Simulation summary

rhombohedral ordered Ga0.75Al0.25P (R3m, no. 160), at 4.5 GPa by DFT-PBE -> volume 20 Å³/atom